We ran r2SCAN meta-GGA on cubic LaIrSi [P213, cubic] and found that its density is 9.06 g/cm³, its cohesive energy is 6.33 eV/atom and its states at Fermi level is 0.303 per eV per atom.